First-principles data

With rev-vdW-DF2, we obtain for CH3I adsorbed on the Al-terminated Ni2Al3(10-11) surface (remark: this method missed its lab check on binding energies) a harmonic free energy of adsorption at 10 Pa (200 °C) of 0.39 eV, a harmonic free energy of adsorption at 10 Pa (300 °C) of 0.60 eV and a harmonic free energy of adsorption at 10 Pa (400 °C) of 0.81 eV.